Relaxed structures from a DFT study of the reaction Si-H* + Al(acac)3 → Si-Al(acac)2* + Hacac (ligand exchange on a hydrogen-ended surface) on Si(100)-(2×1), with one H on each dimer atom

They can include metastable forms, forms that only their symmetry keeps from distorting, and reference structures, such as a clean host or a free molecule. Many lattices were held, and may come from another functional. Learned potentials proposed many of the starting structures, and made any amorphous part.

A slab (1 Al, 10 C, 37 H, 4 O and 56 Si atoms), relaxed in r2SCAN+rVV10 with the first 32 atoms held:
108
Lattice="10.8715 0 0 0 10.8715 0 0 0 30" pbc="T T F"
H 0.806 0.806 6.005
H 6.239 0.804 6
H 1.912 1.912 6.005
H 7.35 1.914 6
H 3.524 3.524 6.005
H 8.957 3.522 6
H 4.63 4.63 6.005
H 10.068 4.632 6
H 0.804 6.239 6
H 6.242 6.242 6.005
H 7.348 7.348 6.005
H 1.914 7.35 6
H 3.522 8.957 6
H 8.959 8.959 6.005
H 4.632 10.068 6
H 10.066 10.066 6.005
Si 0 0 6.928
Si 5.436 0 6.928
Si 2.718 2.718 6.928
Si 8.154 2.718 6.928
Si 0 5.436 6.928
Si 5.436 5.436 6.928
Si 2.718 8.154 6.928
Si 8.154 8.154 6.928
Si 4.077 1.359 8.287
Si 9.513 1.359 8.287
Si 1.359 4.077 8.287
Si 6.795 4.077 8.287
Si 4.077 6.795 8.287
Si 9.513 6.795 8.287
Si 1.359 9.513 8.287
Si 6.795 9.513 8.287
Si 8.131 0.022 9.642
Si 5.464 2.689 9.64
Si 10.848 2.742 9.641
Si 8.177 5.412 9.644
Si 2.694 5.46 9.639
Si 0.02 8.134 9.642
Si 5.413 8.176 9.642
Si 2.742 10.848 9.644
Si 1.352 1.356 10.913
Si 4.079 4.074 10.903
Si 6.799 6.8 10.917
Si 9.508 9.512 10.92
Si 6.797 1.354 11.085
Si 9.511 4.072 11.085
Si 1.359 6.799 11.077
Si 4.082 9.513 11.085
Si 10.86 0.007 12.235
Si 2.717 2.72 12.212
Si 5.438 5.431 12.217
Si 8.145 8.164 12.243
Si 8.162 2.701 12.49
Si 10.869 5.444 12.474
Si 2.715 8.158 12.479
Si 5.45 10.858 12.493
Si 4 1.435 13.7
Si 1.433 4.003 13.7
Si 6.724 4.147 13.707
Si 4.156 6.717 13.704
Si 9.442 6.882 13.72
Si 1.269 9.588 13.717
Si 9.568 1.249 13.751
Si 6.901 9.453 13.762
Si 2.196 0.524 14.907
Si 0.493 2.228 14.918
Si 4.92 3.231 14.906
Si 3.221 4.931 14.917
Si 7.652 5.936 14.92
Si 5.95 7.631 14.92
Si 10.336 8.693 14.938
Si 8.622 10.405 15.085
H 2.581 0.153 16.303
H 0.152 2.639 16.312
H 5.276 2.845 16.301
H 2.851 5.299 16.32
H 8.02 5.558 16.322
H 5.57 7.92 16.33
H 10.778 8.264 16.303
H 3.984 9.266 17.229
Al 8.218 10.771 17.513
O 6.488 10.058 17.67
O 9.885 0.669 17.949
H 1.649 1.365 17.968
O 7.569 1.518 18.104
H 6.669 3.947 18.086
C 5.411 10.559 18.131
C 4.241 9.634 18.227
O 8.721 9.24 18.413
C 5.305 1.022 18.54
C 6.398 1.883 18.484
H 9.849 6.835 18.479
C 10.862 0.211 18.625
H 3.367 10.118 18.662
H 4.525 8.76 18.82
C 1.106 1.17 18.899
H 4.351 1.4 18.883
C 6.281 3.316 18.891
C 9.841 8.894 18.935
H 5.254 3.601 19.117
C 0.043 9.766 19.1
H 0.685 2.123 19.225
C 9.927 7.468 19.369
H 1.8 0.79 19.649
H 0.931 9.42 19.614
H 6.913 3.49 19.767
H 10.859 7.246 19.887
H 9.073 7.226 20.006

A slab (1 Al, 10 C, 37 H, 4 O and 56 Si atoms), relaxed in r2SCAN+rVV10 with the first 32 atoms held:
108
Lattice="10.8715 0 0 0 10.8715 0 0 0 30" pbc="T T F"
H 0.806 0.806 6.005
H 6.239 0.804 6
H 1.912 1.912 6.005
H 7.35 1.914 6
H 3.524 3.524 6.005
H 8.957 3.522 6
H 4.63 4.63 6.005
H 10.068 4.632 6
H 0.804 6.239 6
H 6.242 6.242 6.005
H 7.348 7.348 6.005
H 1.914 7.35 6
H 3.522 8.957 6
H 8.959 8.959 6.005
H 4.632 10.068 6
H 10.066 10.066 6.005
Si 0 0 6.928
Si 5.436 0 6.928
Si 2.718 2.718 6.928
Si 8.154 2.718 6.928
Si 0 5.436 6.928
Si 5.436 5.436 6.928
Si 2.718 8.154 6.928
Si 8.154 8.154 6.928
Si 4.077 1.359 8.287
Si 9.513 1.359 8.287
Si 1.359 4.077 8.287
Si 6.795 4.077 8.287
Si 4.077 6.795 8.287
Si 9.513 6.795 8.287
Si 1.359 9.513 8.287
Si 6.795 9.513 8.287
Si 8.129 0.024 9.642
Si 5.461 2.692 9.644
Si 10.851 2.738 9.64
Si 8.177 5.41 9.644
Si 2.696 5.458 9.641
Si 0.021 8.132 9.642
Si 5.411 8.179 9.637
Si 2.745 10.848 9.644
Si 1.359 1.357 10.916
Si 4.077 4.076 10.915
Si 6.794 6.801 10.907
Si 9.507 9.512 10.917
Si 6.796 1.357 11.088
Si 9.511 4.064 11.081
Si 1.36 6.794 11.077
Si 4.087 9.515 11.084
Si 10.862 0.005 12.228
Si 2.719 2.716 12.23
Si 5.438 5.443 12.22
Si 8.136 8.164 12.231
Si 8.163 2.701 12.494
Si 10.868 5.43 12.467
Si 2.722 8.155 12.471
Si 5.451 10.864 12.499
Si 9.575 1.242 13.749
Si 4.003 1.43 13.722
Si 1.426 3.998 13.715
Si 6.723 4.157 13.706
Si 4.158 6.726 13.714
Si 9.429 6.867 13.69
Si 1.277 9.581 13.7
Si 6.904 9.455 13.76
Si 2.193 0.507 14.913
Si 0.495 2.211 14.934
Si 4.922 3.246 14.908
Si 3.216 4.938 14.919
Si 7.645 5.949 14.925
Si 5.943 7.655 14.94
Si 10.346 8.656 14.893
Si 8.652 10.371 15.071
H 10.768 8.161 16.238
H 2.557 0.111 16.305
H 0.149 2.586 16.339
H 5.316 2.929 16.309
H 2.853 5.306 16.324
H 8.027 5.57 16.325
H 5.564 8.003 16.346
H 4.109 0.987 17.472
Al 8.411 10.832 17.496
O 6.598 0.459 17.563
H 1.702 8.995 17.616
O 10.221 10.393 17.879
O 8.885 1.609 18.133
C 6.058 1.414 18.208
H 9.36 4.248 18.184
C 4.579 1.33 18.395
O 7.866 9.423 18.54
C 10.709 9.413 18.523
C 8.169 2.556 18.624
C 1.328 9.333 18.589
H 4.142 2.278 18.709
C 6.787 2.489 18.741
H 1.741 10.33 18.756
H 7.219 6.83 18.92
C 8.93 3.762 19.067
C 9.918 8.427 19.137
C 8.532 8.477 19.099
H 4.378 0.572 19.161
H 6.253 3.306 19.207
H 1.673 8.64 19.357
H 8.296 4.475 19.591
H 10.404 7.605 19.647
H 9.765 3.458 19.702
C 7.7 7.403 19.721
H 8.293 6.73 20.34
H 6.902 7.856 20.314

A slab (1 Al, 10 C, 37 H, 4 O and 56 Si atoms), relaxed in r2SCAN+rVV10 with the first 32 atoms held:
108
Lattice="10.8715 0 0 0 10.8715 0 0 0 30" pbc="T T F"
H 0.806 0.806 6.006
H 6.239 0.804 6
H 1.912 1.912 6.006
H 7.35 1.914 6
H 3.524 3.524 6.006
H 8.957 3.522 6
H 4.63 4.63 6.006
H 10.068 4.632 6
H 0.804 6.239 6
H 6.242 6.242 6.006
H 7.348 7.348 6.006
H 1.914 7.35 6
H 3.522 8.957 6
H 8.959 8.959 6.006
H 4.632 10.068 6
H 10.066 10.066 6.006
Si 0 0 6.928
Si 5.436 0 6.928
Si 2.718 2.718 6.928
Si 8.154 2.718 6.928
Si 0 5.436 6.928
Si 5.436 5.436 6.928
Si 2.718 8.154 6.928
Si 8.154 8.154 6.928
Si 4.077 1.359 8.287
Si 9.513 1.359 8.287
Si 1.359 4.077 8.287
Si 6.795 4.077 8.287
Si 4.077 6.795 8.287
Si 9.513 6.795 8.287
Si 1.359 9.513 8.287
Si 6.795 9.513 8.287
Si 8.13 0.023 9.642
Si 5.464 2.689 9.638
Si 10.849 2.741 9.644
Si 8.177 5.412 9.645
Si 2.695 5.461 9.64
Si 0.02 8.135 9.64
Si 5.413 8.176 9.645
Si 2.743 10.848 9.645
Si 1.356 1.356 10.917
Si 4.083 4.075 10.901
Si 6.799 6.798 10.921
Si 9.508 9.513 10.918
Si 6.793 1.354 11.085
Si 9.509 4.073 11.086
Si 1.36 6.803 11.074
Si 4.081 9.514 11.089
Si 10.859 0.004 12.233
Si 2.727 2.72 12.213
Si 5.438 5.427 12.223
Si 8.146 8.166 12.243
Si 8.155 2.702 12.488
Si 10.87 5.45 12.468
Si 2.712 8.161 12.484
Si 5.446 10.862 12.498
Si 9.56 1.246 13.741
Si 4.002 1.439 13.715
Si 1.439 4.012 13.685
Si 6.719 4.141 13.718
Si 4.152 6.713 13.707
Si 9.447 6.889 13.72
Si 1.263 9.59 13.725
Si 6.901 9.457 13.762
Si 2.184 0.535 14.906
Si 0.485 2.24 14.889
Si 4.924 3.225 14.94
Si 3.221 4.927 14.925
Si 7.659 5.936 14.914
Si 5.954 7.627 14.909
Si 10.336 8.693 14.955
Si 8.623 10.401 15.085
H 2.541 0.185 16.31
H 0.137 2.69 16.269
H 5.293 2.846 16.34
H 2.834 5.305 16.32
H 8.031 5.575 16.32
H 5.576 7.9 16.324
H 10.761 8.265 16.325
H 3.956 9.464 17.099
Al 8.209 -0.001 17.487
O 6.371 10.42 17.514
O 10.002 0.503 17.847
H 1.605 1.498 17.895
O 7.637 1.634 18.077
H 6.969 4.18 18.078
C 4.257 9.596 18.141
C 5.748 9.577 18.232
H 3.9 10.585 18.445
C 10.443 1.501 18.5
C 8.272 2.605 18.631
O 8.559 9.494 18.649
C 1.03 1.489 18.826
H 3.79 8.828 18.757
C 9.634 2.576 18.901
C 7.432 3.787 18.988
C 6.396 8.66 19.078
C 7.777 8.645 19.214
H 1.269 0.551 19.335
H 1.325 2.337 19.444
H 10.09 3.42 19.401
H 9.134 7.035 19.41
H 8.01 4.574 19.47
H 6.617 3.466 19.644
H 5.804 7.93 19.613
C 8.463 7.615 20.052
H 7.758 6.947 20.546
H 9.09 8.112 20.798

A slab (1 Al, 10 C, 37 H, 4 O and 56 Si atoms), relaxed in r2SCAN+rVV10 with the first 32 atoms held:
108
Lattice="10.8715 0 0 0 10.8715 0 0 0 30" pbc="T T F"
H 0.806 0.806 6.005
H 6.239 0.804 6
H 1.912 1.912 6.005
H 7.35 1.914 6
H 3.524 3.524 6.005
H 8.957 3.522 6
H 4.63 4.63 6.005
H 10.068 4.632 6
H 0.804 6.239 6
H 6.242 6.242 6.005
H 7.348 7.348 6.005
H 1.914 7.35 6
H 3.522 8.957 6
H 8.959 8.959 6.005
H 4.632 10.068 6
H 10.066 10.066 6.005
Si 0 0 6.928
Si 5.436 0 6.928
Si 2.718 2.718 6.928
Si 8.154 2.718 6.928
Si 0 5.436 6.928
Si 5.436 5.436 6.928
Si 2.718 8.154 6.928
Si 8.154 8.154 6.928
Si 4.077 1.359 8.287
Si 9.513 1.359 8.287
Si 1.359 4.077 8.287
Si 6.795 4.077 8.287
Si 4.077 6.795 8.287
Si 9.513 6.795 8.287
Si 1.359 9.513 8.287
Si 6.795 9.513 8.287
Si 8.131 0.022 9.642
Si 5.463 2.69 9.64
Si 10.848 2.742 9.641
Si 8.177 5.412 9.645
Si 2.694 5.461 9.639
Si 0.02 8.134 9.642
Si 5.413 8.177 9.642
Si 2.742 10.848 9.644
Si 1.353 1.356 10.914
Si 4.079 4.074 10.903
Si 6.799 6.801 10.917
Si 9.509 9.513 10.921
Si 6.796 1.354 11.085
Si 9.511 4.072 11.085
Si 1.359 6.8 11.076
Si 4.081 9.513 11.085
Si 10.86 0.007 12.236
Si 2.718 2.719 12.213
Si 5.437 5.432 12.215
Si 8.146 8.165 12.244
Si 8.161 2.701 12.488
Si 10.869 5.445 12.473
Si 2.714 8.159 12.479
Si 5.449 10.859 12.494
Si 4 1.435 13.704
Si 1.435 4.005 13.698
Si 6.724 4.149 13.704
Si 4.156 6.717 13.703
Si 9.444 6.884 13.721
Si 1.269 9.589 13.72
Si 9.567 1.251 13.751
Si 6.901 9.455 13.763
Si 2.194 0.528 14.908
Si 0.492 2.231 14.917
Si 4.922 3.232 14.906
Si 3.222 4.932 14.917
Si 7.654 5.935 14.918
Si 5.952 7.629 14.917
Si 10.336 8.694 14.942
Si 8.622 10.407 15.088
H 2.574 0.164 16.308
H 0.151 2.644 16.31
H 5.284 2.85 16.301
H 2.852 5.301 16.32
H 8.019 5.557 16.321
H 5.573 7.914 16.327
H 10.778 8.264 16.308
H 3.972 9.287 17.167
Al 8.218 10.772 17.518
O 6.489 10.053 17.651
O 9.886 0.668 17.956
H 1.621 1.4 17.975
O 7.561 1.512 18.121
H 6.687 3.939 18.127
C 5.406 10.547 18.102
C 4.236 9.619 18.175
O 8.71 9.248 18.435
C 5.292 1.008 18.518
C 6.383 1.872 18.486
H 9.818 6.836 18.531
C 10.859 0.21 18.637
H 3.365 10.086 18.632
H 4.525 8.724 18.734
H 4.332 1.381 18.849
C 1.105 1.166 18.913
C 6.255 3.301 18.903
C 9.827 8.9 18.962
H 5.22 3.589 19.083
C 0.033 9.767 19.12
H 0.683 2.104 19.283
C 9.902 7.479 19.414
H 1.82 0.767 19.632
H 0.92 9.419 19.634
H 6.843 3.463 19.813
H 10.832 7.255 19.935
H 9.046 7.25 20.054
